First-principles data

r2SCAN+U gives FeZr3F15 (space group No. 167) (T = 300 K) a cubic-to-harmonic force ratio in percent at classical thermal displacements of 16, a percent 4-phonon contribution to τ⁻¹ of heat-carrying phonons of 11 and a 100 × κ_C/(κ_P + κ_C) of 27. r2SCAN+rVV10 gives In7S10 (space group R32) (at 300 K) a cubic-to-harmonic force ratio in percent at classical thermal displacements of 19, a percent 4-phonon contribution to τ⁻¹ of heat-carrying phonons of 17 and a 100 × κ_C/(κ_P + κ_C) of 14. r2SCAN+U gives ZnMnTi(PO4)3 (space group Cc) (at 300 K) a cubic-to-harmonic force ratio in percent at classical thermal displacements of 13, a percent 4-phonon contribution to τ⁻¹ of heat-carrying phonons of 23 and a 100 × κ_C/(κ_P + κ_C) of 70. r2SCAN+rVV10 predicts that ordered Sr0.5Ca0.5S (space group No. 129) (T = 600 K) has a cubic-to-harmonic force ratio in percent at classical thermal displacements of 23, a percent 4-phonon contribution to τ⁻¹ of heat-carrying phonons of 15 and a 100 × κ_C/(κ_P + κ_C) of 4.